Computed values

Crystal	System	Method	Remark	Result
isolated neutral S–Tc diatomic system	state: lowest found, energy reference: free atoms	scalar-relativistic LDA	not checked against measurements	pair interaction energy at an interatomic distance of 1.2 Å 36.61 eV; pair interaction energy at an interatomic distance of 1.3 Å 20.97 eV; pair interaction energy at an interatomic distance of 1.4 Å 10.60 eV; pair interaction energy at an interatomic distance of 1.5 Å 3.965 eV; pair interaction energy at an interatomic distance of 1.6 Å -0.180 eV; pair interaction energy at an interatomic distance of 1.8 Å -4.218 eV
acetylacetone (enol) adsorbed on bare α-MoO3(010)	adsorbed without dissociation, 0.77/nm²	RPBE-D3//r²SCAN+rVV10	-	adsorption energy E_ads (negative = exothermic) -0.34 eV
phosphosilicate glass with one P to eight Si (modelled as Si32P4O74)	one NH3 molecule	transition-state theory on r²SCAN+rVV10	not checked against measurements; the glass is a bond-switching model; may hold only below about 10^3 Pa; uncertain by an order of magnitude or more; a real film may be far more permeable; in some cells a lower path may be missing	common logarithm of the infinite-dilution permeability in mol m⁻¹ s⁻¹ Pa⁻¹ at T = 25 °C (median of 5 supercells) -19.7
H/Ge(110) (H-capped everywhere but the reacting site)	band of the rock of GeH3 bonded to Ge (2 modes per cell) at the reacting site before the step GeH3* → GeH* + H2(g) (at two bonded surface atoms (Ge-GeH3 and Ge-H)), slab model with a cell area of 1.4 nm²	DFT (PBEsol)	-	intensity-weighted mean harmonic frequency 433 cm^-1
hydroxylated alpha-phase Al2O3 (0001) with 15.3 × 10¹⁴ bridging OH groups per cm²	F atom (bonded to O of the surface) of reacted F2 (split into F (on O) and HF (with H from the slab, with no bond to the surface)), adsorbate coverage of 0.73 per nm²	r²SCAN+rVV10	other products may be lower	adsorbate–surface F–O bond length 1.45 Å; perpendicular height above the outermost heavy atom of the adsorbate-free substrate 1.3 Å
In-Zn-O in the amorphous phase (In:Zn at. ratio 2:1)	In atom (bonded to 6 O at 2.11 to 2.37 Å), pristine, quenched model 1	LAK on r²SCAN geometries	such values missed their lab check, which had only other elements; a learned potential made the glass	¹¹⁵In nuclear quadrupole coupling constant (C_Q) 176 MHz
cubic diamond (carbon)	Al interstitial defect, q = -1, without phonon-carrier scattering	r²SCAN + T-matrix and Boltzmann transport	this method missed its lab check on dopants that give free carriers; rough, as it's largely extrapolated to long waves	phononic thermal conductivity at 300 K with 1 × 10²¹ defects per cubic centimetre 182 W/(m K)
electron-impact cracking of CF2=CH gas to CF2C⁺ + H + 2e⁻	parent molecule: 2,2-difluorovinyl radical	CCSD(T)//ωB97X-D3(BJ)	not checked against measurements	thermochemical threshold Eth(0 K) 15.12 eV